## ordered Mg0.5Hg0.5GeP2 [#82], +2.4% uniaxial strain parallel to [001]
PBEsol results
directionally averaged hole effective mass (harmonic mean): 0.190 m_0
median energy of optical transitions: 3.378 eV
strain-induced change in total energy: 2.107 meV per atom
uniaxial stress (+ tensile, − compressive): 1.355 GPa

## ordered Si0.5Sn0.5 [#82]
r2SCAN results
directionally averaged hole effective mass (harmonic mean): 0.127 m_0

## Gd1 Ge1 La1 N2 O2 [#156]
r2SCAN results
directionally averaged hole effective mass (harmonic mean): 2.539 m_0
maximum local spin moment: 6.754 Bohr magnetons

## Ni1 Pt2 Si3 Ti3 [#156], -1% uniaxial strain parallel to [11-20]
r2SCAN results
directionally averaged hole effective mass (harmonic mean): 1.150 m_0
strain-induced change in total energy: 1.153 meV per atom
uniaxial stress (+ tensile, − compressive): -2.156 GPa

## YVO4 [I41/amd]
r2SCAN results
directionally averaged hole effective mass (harmonic mean): 4.209 m_0

## Cs1 O4 Rb2 Tc1 [#82]
PBEsol results
remark: doubtful
directionally averaged hole effective mass (harmonic mean): 4.752 m_0

## C8H5ClP4 [#2]
rVV10 results
directionally averaged hole effective mass (harmonic mean): 1.777 m_0

## C6 N6 O3 [#4]
rVV10 results
remark: doubtful
directionally averaged hole effective mass (harmonic mean): 5.382 m_0

## Ba2Si3O8 (dibarium trisilicate) [#12]
r2SCAN results
directionally averaged hole effective mass (harmonic mean): 2.862 m_0

## Al2GeS [I-42d], at 4 GPa
r2SCAN results
directionally averaged hole effective mass (harmonic mean): 0.539 m_0
median energy of optical transitions: 4.398 eV

## NaYbO2 [R-3m]
HSE06 results
remark: doubtful
directionally averaged hole effective mass (harmonic mean): 0.954 m_0

## ordered Cd0.2Mg0.8S0.4Se0.6 [#44]
HSE06 results
remark: doubtful
directionally averaged hole effective mass (harmonic mean): 0.680 m_0

## Al1 Bi1 O3 [#12], under biaxial strain of +2% in the (001) plane
PBEsol results
remark: doubtful: two programs disagree under PBEsol
directionally averaged hole effective mass (harmonic mean): 2.034 m_0

## TlGaF6 [R-3]
r2SCAN results
remark: doubtful
directionally averaged hole effective mass (harmonic mean): 2.788 m_0

## Cs2 H1 K1 O8 S2 [#12], lattice fixed to that of Cs2KHSe2O8
r2SCAN results
remark: doubtful
directionally averaged hole effective mass (harmonic mean): 7.795 m_0

## delafossite silver indium oxide [#166], [11-20], [0001] shear strain component = +1.2%
r2SCAN results
remark: doubtful
directionally averaged hole effective mass (harmonic mean): 1.198 m_0